First-principles data

1. CaZn3SeTe3 in R3m, -0.8% (0001) biaxial strain: PBEsol+D3(BJ) calculated smallest direct gap 1.240 eV
2. MgGaAlS2Te2 in P1: DFT-PBEsol B0 34 GPa
3. Ga2Si2S3O3 in P1: DFT-r2SCAN lowest optical phonon frequency at Γ (imaginary shown as negative) 96.49 1/cm, relative permittivity εr (electronic contribution, averaged over directions) 5.154, polarization-averaged long-wavelength refractive index 2.270
4. La5AgS8 in I-4: DFT-r2SCAN (remark: without LO-TO splitting) ω_max(Γ) 288 1/cm
5. CaCdBr2 in R-3m: WC formation energy from the elements -1.43 eV per atom
6. Li2AcAlTe2SeS in Cm: DFT-HSE06 calculated E_gap 2.66 eV
7. NiAuIn in F-43m: DFT-r2SCAN electron-phonon coupling constant λ 0.294, conduction-electron mean free path at 300 K 13.30 nm
8. LaCr2Si2C in P4/mmm, -1% [001] uniaxial strain: SevenNet-0 (machine-learned potential) cell volume per atom 14.6 Å³ per atom
9. MgNiCu in Imma: DFT-HSE06 DOS within ~0.2 eV of EF 0.318 states/eV per atom
10. tin sesquioxide in P2_1/c, -0.75% (001) biaxial strain: DFT-PBEsol lowest optical phonon frequency at Γ (imaginary shown as negative) 62.75 1/cm, relative permittivity εr (electronic contribution, averaged over directions) 6.680, polarization-averaged long-wavelength refractive index 2.585
11. In4GeSb2S in I-42m: DFT-r2SCAN (remark: without LO-TO splitting) ω_max(Γ) 216 1/cm
12. Ca2Al3 in Immm: SOGGA formation energy from the elements -0.19 eV per atom
13. Sr4BaO5 in I4/mmm: rSCAN calculated smallest direct gap 2.664 eV
14. lead(II) oxide in P6_3/mmc: optB88-vdW (remark: doubtful: the result may have an error that comes from the set-up or the analysis; without LO-TO splitting) ω_max(Γ) 378 1/cm
15. Ta2Si3C5 in P3m1: DFT-HSE06 formation energy from the elements 0.01 eV per atom
16. ScAl2N3 in I-4m2, +2% uniaxial strain along [001], other dimensions held: BEEF-vdW calculated E_gap 2.60 eV